formula  space group  case  theory  remark  result
wurtzite AlN  P6₃mc  calcium–lithium defect pair (Ca_Al–Li_Al), charge -2, spin 1/2, about Cs symmetry, nucleus: Li with 4 N at 1.98 to 2.07 Å, part of the defect, 2.07 Å from the atom with the most spin  PBEsol on HSE06 geometries  -  isotropic ⁷Li hyperfine coupling a -2.96 MHz; axial ⁷Li hyperfine coupling b (A∥ = a + 2b) 1.82 MHz; quadrupole coupling eQVzz/h of ⁷Li -0.16 MHz; net spin on the atom (in its Voronoi cell) 0.005 electrons
monoclinic HfO2  P21/c  S on O's site next to Sn on Hf's site, charge -1, spin 1/2, on the O site with 3 Hf at a mean 2.08 Å, about C1 symmetry, nucleus: O with 3 Hf at 2.09 to 2.24 Å and 1 Sn at 2.13 Å, 2.13 Å from the atom with the most spin  r2SCAN on HSE06 geometries  this charge is never the stable one; in a test radical the isotropic part was over 25% off the all-electron value  isotropic ¹⁷O hyperfine coupling a -83.1 MHz; axial ¹⁷O hyperfine coupling b (A∥ = a + 2b) -8.44 MHz
Nb_Pt defect in a free-standing 1T-PtS₂ monolayer  -  -  rev-vdW-DF2  its spin or shape changed in this method; such values missed their lab check  transition level above valence band (0/-1) 1.96 eV; transition level below conduction band (0/-1) -0.20 eV; transition level relative to the vacuum level (0/-1) -4.60 eV
clean (111) surface of iridium  -  band of the bend of CH bonded to two C and Ir (mixed with the C-C stretch of CH bonded to two C and Ir; the 3rd highest in wavenumber of 5 such; 2 modes per cell) at the reacting site before the step C5H5* + H* → CpH (earlier: CpH dissociates at a bond to H), 1.0 nm² cell  r2SCAN+rVV10  such values missed their lab check in r2SCAN+rVV10  harmonic wavenumber (intensity-weighted mean) 1065 cm-1
trigonal Pd-Al compound Pd₂Al₃  P3̄m1  freestanding 0.63 nm thick membrane with (112̄0) surface orientation, made, 3 atomic layers  PBEsol on rescaled r2SCAN geometries  not checked against measurements  excess energy over the bulk crystal (0 K) 0.476 eV/atom; excess energy per nominal surface area (0 K) 1.53 J/m²
gaseous iPrOH  -  name: isopropanol  G0W0@ωB97X-D3(BJ)//ωB97X-D3(BJ)  not checked against measurements  binding energy of occupied level 11 (counted from the highest, with levels of like energy grouped) 22.7 eV; binding energy of occupied level 12 (counted from the highest, with levels of like energy grouped) 24.9 eV; binding energy of occupied level 13 (counted from the highest, with levels of like energy grouped) 31.7 eV
pristine β-Si₃N₄(101̄0)  -  surface N atom (bonded to 3 Si; 2.0 Å below the adsorbate-free surface's top heavy atom; N-Si 1.74 to 1.76 Å) beside intact adsorbed aniline, coverage 0.76 per nm²  r2SCAN ΔSCF on r2SCAN+rVV10 geometries  its lab check passed, but had no case like this; at best metastable, as a reacted form is lower; a bond of the surface opens  core-level N 1s binding energy (from the vacuum level of the adsorbate-free surface, calibrated to one measured line) 403.00 eV; core-level N 1s binding-energy shift (relative to the substrate's own line) -0.52 eV; initial-state part of the N 1s shift (relative to the substrate's own line) -0.41 eV; final-state (screening) part of the N 1s shift (relative to the substrate's own line) -0.11 eV
reaction Ti(N(CH3)2)2Cl2* → Ti(N(CH3)2)Cl2* + N(CH3)2* on Si/Ti-terminated C54-TiSi2(131) (axes a < b < c)  -  -  harmonic transition-state theory on r2SCAN+rVV10//rev-vdW-DF2  the same calculation in rev-vdW-DF2 missed its lab check on barriers; it probably has a faster way to split  log10 of the forward rate constant in s⁻¹ (200 °C) 7.7; log10 of the forward rate constant in s⁻¹ (300 °C) 8.6; log10 of the forward rate constant in s⁻¹ (400 °C) 9.2; log10 of the backward rate constant in s⁻¹ (300 °C, per site at unit coverages) -1.3; log10 of the reaction probability per collision from the gas (300 °C) 0.0
the gas-phase ligand exchange SiH2(CH3)(N(CH3)2) + AlH3 → SiH3N(CH3)2 + AlH2(CH3)  -  -  r2SCAN-D4//ωB97X-D3(BJ)  not checked against measurements  reaction enthalpy at 298 K 0.8 kJ/mol
Ti_6 on bare Si(100)-p(2×2) with tilted (buckled) dimers  -  lowest form found, unreacted with the surface  r2SCAN+rVV10  this method missed its lab check; an atom lies within the surface; the intact adatom is only metastable; a larger cell may hold a lower, longer shape; rests on an intact structure that is metastable against reacting with the surface; the program warned about an electronic state; the flat form isn't level  binding energy per atom against isolated adatoms (positive if bound) -0.15 eV; energy to detach one atom as an isolated adatom -0.15 eV
hydroxylated (0001) slab of hexagonal La₂O₃ (OH coverage: 10.0 nm⁻²)  -  surface O atom (bonded to 5 La; 3.2 Å below the adsorbate-free surface's top heavy atom) beside the adsorbed product of the step O-H* + O-Hf(C5H5)(NMe2)2* → (O)2Hf(C5H5)(NMe2)* + HNMe2 (earlier: HfCp(NMe2)3 binds at O-H and loses NMe2 as HNMe2), coverage 0.83 per nm²  r2SCAN ΔSCF on r2SCAN+rVV10 geometries  its lab check passed, but had no case like this; one of several forms of this termination; the surface is metastable, as it has a lower form; the substrate's O line converged slowly; the product may have lower forms; a little less sure, as it converged slowly  core-level O 1s binding-energy shift (relative to the substrate's own line) -0.36 eV; final-state (screening) part of the O 1s shift (relative to the substrate's own line) -0.15 eV
S at the Mo/TaN coincidence phase boundary, (110) plane of Mo against the N-terminated (0001) plane of WC-type TaN  -  one solute atom per 1.05 nm², matched at 15:14 surface cells, rotated by 0.4°, TaN strained by 1.4% and -0.7%  r2SCAN meta-GGA  not checked against measurements; an idealized interface, with no sites tried inside the TaN  segregation energy from a substitutional site in bulk Mo (negative if bound) (most stable site) -0.93 eV
Si dangling bond back-bonded to two Si and one O near the HfSiO₄/Si(001) interface  -  0.6 Å into the Si from interface 2, the lower (001) face of Si against HfSiO4, total charge 0, reaction: Si-H + H′2 → Si-H′ + HH′  HISS  one path at one site in one model; the same calculation in HSE06 missed its lab check  energy of the initial state relative to the neutral passivated site alone and H2 in the gas 0.16 eV; energy of the transition state relative to the neutral passivated site alone and H2 in the gas 2.37 eV; energy of the final state relative to the neutral passivated site alone and H2 in the gas 0.17 eV
single magnesium adatom at an A-type step, with its square microfacet, on Ag(111)  -  -  DFT (PBEsol)  the same calculation in r2SCAN+rVV10 missed its lab check on barriers  hopping barrier on the upper terrace 0.045 eV; hopping barrier along the step's foot 0.243 eV; barrier for descending the step by a hop, from its upper edge 0.374 eV; Ehrlich-Schwoebel barrier by a hop (descent saddle less terrace saddle) 0.358 eV; barrier for descending the step by exchange, from its upper edge 0.326 eV; Ehrlich-Schwoebel barrier by exchange (descent saddle less terrace saddle) 0.310 eV
Ru(0001)-(1×1)-H with H in all fcc hollows  -  surface Ru atom (bonded to 3 H and 9 Ru, and to C of the adsorbate; 0.4 Å above the adsorbate-free surface's top heavy atom) beside intact adsorbed CF2, coverage 0.99 per nm²  r2SCAN on r2SCAN+rVV10 geometries  at best metastable, as a reacted form is lower; a bond of the surface opens  Bader charge of Ru (ground state) 0.24 e; Bader charge of Ru (with the core hole, counting its charge) -0.12 e
clean anatase-TiO₂(101) slab  -  surface O atom (bonded to 2 Ti, and to Ta of the adsorbate; level with the adsorbate-free surface's top heavy atom; one of 2 alike) beside the adsorbed product of the step Ta(NMe2)5 → Ta(NMe2)4* + NMe2*, coverage 0.86 per nm²  r2SCAN on r2SCAN+rVV10 geometries  the product may have lower forms  Bader charge of O (ground state) -1.18 e; Bader charge of O (with the core hole, counting its charge) -0.76 e
surface reaction RuO(OH)* + H* ⟶ RuO* + H₂O* on the Al/Ru-terminated RuAl(110) slab  -  -  harmonic transition-state theory on r2SCAN+rVV10//rev-vdW-DF2  the same calculation in rev-vdW-DF2 missed its lab check on barriers; the saddle is only one stage's, and another may be higher; DFT didn't follow the whole path; the slab's lower magnetic state isn't used  log10 of the forward rate constant in s⁻¹ (200 °C, per site at unit coverages) -5.7; log10 of the forward rate constant in s⁻¹ (300 °C, per site at unit coverages) -2.3; log10 of the forward rate constant in s⁻¹ (400 °C, per site at unit coverages) 0.2; log10 of the backward rate constant in s⁻¹ (300 °C, per site at unit coverages) 7.7
orthorhombic MgZnO₂ (magnesium zinc oxide)  Pmc2₁  nickel replacing zinc (Ni_Zn), an ordered alloy  r2SCAN meta-GGA  -  distance from the Ni atom to its nearest neighbour, O (charge 0) 1.98 Å; displacement of the Ni atom from the lattice site (charge 0) 0.06 Å
pristine TiN(100) after an uptake of 11.2 O atoms nm⁻²  -  recoil ejection of O from the surface, kick along the outward normal to the O atom, which has 2 O-Ti bonds to the surface and is outermost, 0.71 nm² cell at 0 K  r2SCAN meta-GGA  -  mean length of its O-Ti bonds to the surface (before the kick) 1.83 Å; Bader charge of the kicked O (before the kick) -1.09 e; mean Bader charge of the Ti bonded to it (before the kick) 2.10 e
IM3 in the aqueous-phase reaction of HF₂⁻ with the Si-N bond of Si(NHSiH₃)(OH)₂-NHSiH₃ (Si₃N₄ cluster model)  -  3 further explicit waters, etchant at 1 mol/L, associative path; at this point: adduct  B3LYP-D4/C-PCM  -  Si-N distance (bond to the leaving group) 2.044 Å; Si-F distance (new bond) 1.710 Å; angle between the new bond and the bond to the leaving group 177 degrees
gas-phase reaction Ni(OAc)2 → Ni(OAc) + OAc  -  -  a collision-limit estimate on r2SCAN-D4//PBE0-D3(BJ)  not checked against measurements; a ground state's spin is unsure  log10 of an upper bound on the high-pressure rate constant in s⁻¹ (200 °C) -25.9; log10 of an upper bound on the high-pressure rate constant in s⁻¹ (300 °C) -18.1; log10 of an upper bound on the high-pressure rate constant in s⁻¹ (400 °C) -12.6
m-HfO₂(001) on a-SiO₂  -  O atom (bonded to 4 Hf at 2.14 to 2.27 Å; 2.4 Å from the defect's centre; 5.1 Å into the monoclinic HfO2 from the interface) at an O vacancy (charge 0; 5.9 Å into the monoclinic HfO2 from the interface) in a stack  HSE06 hybrid DFT  one small model of the interface  intrinsic-atomic-orbital (IAO) charge of O (ground state) -0.78 e
GaAs(110), with one OH on each top Ga and one H on each top As  -  recoil ejection of Ga(OH) from the surface, kick along the outward normal to the group Ga(OH) as a whole, which has 3 Ga-As bonds to the surface and whose Ga lies 1.94 Å below the highest atom, 1.35 nm² cell at 0 K, one trajectory after a recoil of 6.641 eV  r2SCAN molecular dynamics  may be off, as the trajectory didn't conserve energy well  largest displacement in the slab (as the Ga(OH) comes clear) 1.17 Å
wurtzite GaN  P6₃mc  rhodium replacing gallium (Rh_Ga), charge 0, spin 1, about C3v symmetry, nucleus: Ga with 4 N at 1.94 to 1.96 Å, 3.15 Å from the atom with the most spin, mean of 3 alike  HSE06 hybrid DFT  the isotropic part lacks core polarization  principal ⁶⁹Ga hyperfine value (smallest in size) -11.0 MHz; principal ⁶⁹Ga hyperfine value (middle in size) -12.5 MHz; principal ⁶⁹Ga hyperfine value (largest in size) -13.1 MHz
a-InGaO (In:Ga = 1:2)  -  interstitial H (charge -1)  r2SCAN meta-GGA  not checked against measurements; a learned potential made the glass; with the core hole its sign may differ; some sites include a lasting rearrangement of the glass; most sites probably have a lower form  scatter (1σ) of the initial-state O 1s binding-energy shift (among 32 sites, each averaged over the O within 4 Å of the defect, relative to the same atoms without it) 0.10 eV
[Ce(CO₃)(H₂O)₇]⁺ cation in water  -  capped square antiprismatic, doublet, ligand bound by 2 O; ligand, in any protonation state: carbonate  ωB97M-V/SMD//B3LYP-D4 with 12 explicit outer waters  -  total intrinsic atomic orbital charge on the outer waters 0.19 e
oxygen vacancy near the Al₂SiO₅/GaN(0001) interface  -  1.1 Å into the amorphous Al2SiO5 from interface 2, the N face, (000-1), of GaN against Al2SiO5, total charge +1, reaction: H in the O vacancy → the vacancy + H on a nearby anion  r2SCAN meta-GGA  one path at one site in one model; may include a change elsewhere in the stack; not checked against measurements  forward barrier 2.36 eV; reverse barrier 1.73 eV; reaction energy (final less initial state) 0.63 eV
cubic Ni-Al compound NiAl  Pm3̄m  vacancy-mediated chromium diffusion, on Al's site, paired with a vacancy of Al, rich limits set by the pure elements or spontaneous vacancies, ignoring other compounds  PBEsol on r2SCAN geometries  the same calculation in r2SCAN missed its lab check; diffusion in real samples may be far faster  activation energy of diffusion with equilibrium vacancies (Ni-rich) 3.23 eV; activation energy of diffusion with equilibrium vacancies (Al-rich) 4.35 eV
cleavage of the Sn–O bond by H₃PO₄ in water for the Sn(OH)₃-OSn(OH)₃ cluster model of SnO₂  -  3 further explicit waters, etchant at 1 mol/L, a path on which the metal first binds the new group  PBE0-D3(BJ)/SMD//B3LYP-D4  this method missed its lab check; the metal has fewer neighbors than in many solids, so may react far more easily than its film; the metal may hold too few waters; ωB97M-V's barriers on metals are below measured ones; forms with a further bridge, which can be much lower, were left out  Gibbs energy barrier at 25 °C (largest rise from the reactants or any minimum reached first) 41.3 kJ/mol; log10 of the Eyring rate per bond in s⁻¹ (25 °C, 1 mol/L of etchant) 5.6
an extra Sb atom in amorphous sp²-bonded BN  -  charge 0, mean over cells  PBEsol on r2SCAN geometries  not checked against measurements; the glass is a bond-switching model; the guest binds to a flaw of the glass in some cells; a lower path may be missing; the glass settles at the lowest site, which raises the barrier; may be too low, as a lower state was found  barrier to migrate 10 Å from its lowest site 3.64 eV
a-InGaO (In:Ga = 2:1)  -  O atom (of a hydroxyl; neighbours In at 2.20 Å (which has 6 O), In at 2.20 Å (7 O), In at 2.48 Å (6 O); H at 0.989 Å; 0.99 Å from the defect) at interstitial H (charge +1; as a hydroxyl; nearest metals In at 2.5 Å, In at 2.6 Å, Ga at 2.6 Å, In at 3.0 Å and In at 3.3 Å), 1 eV broadening, energy scale calibrated to ZnO's measured peak  r2SCAN with half a core hole  not checked against measurements; a learned potential made the glass  peak cross-section of the O K-edge absorption (1st of 2 peaks) 0.91 Mb; peak cross-section of the O K-edge absorption (2nd of 2 peaks) 1.43 Mb
the aqueous cleavage of the Si-N bond of SiF3-NHSi(NH2)3 (a cluster model of silicon nitride) by H3PO4  -  3 further explicit waters, etchant at 1 mol/L, associative path  LC-ωPBE-D3(BJ)/SMD//B3LYP-D4  this method missed its lab check; the change with temperature is unreliable; ωB97M-V's Si-N barriers are far below those from measured etch rates  log10 of the Eyring rate per bond in s⁻¹ (80 °C, 1 mol/L of etchant) 7.3; log10 of the Eyring rate per bond in s⁻¹ (160 °C, 1 mol/L of etchant) 8.2